DFT results

At the r²SCAN level, the δ-HgTi3(111) surface (HgTi3 termination above HgTi3) shows an outward shift δz of outer Ti atoms with respect to mid-slab of -0.06 angstrom and an outward shift δz of outer Hg atoms with respect to mid-slab of 0.02 angstrom.